Simulation summary

## Al2Rh3Mo (space group P4/mmm, #123)
BEEF-vdW results
volume: 14.1 A^3/atom

## W2Y2O9 (space group P-1, #2)
PET-OMAD-S (machine-learned potential) results
volume: 12.2 A^3/atom

## CuCsClI (space group Cmcm, #63)
DFT-r2SCAN results
volume: 33.5 A^3/atom

## SnHgCu2Te4 (space group I-42m, #121), +2.25% biaxial strain in the (001) plane
DFT-PBEsol results
volume: 29.9 A^3/atom